Zr2Pt2Si3Ge (Pmm2) | DFT-PBE (remark: doubtful: it includes the strain energy of another functional's geometry) | mixing enthalpy with respect to Pmma ZrPtSi2 and Pmma ZrPtGe2: -1.738 meV/atom
Zr2Pt2SiGe3 (Pmm2) | DFT (LDA) (remark: doubtful: the cell and its end members may not have kept one structure) | mixing enthalpy with respect to Pmma ZrPtSi2 and Pmma ZrPtGe2: -0.528 meV/atom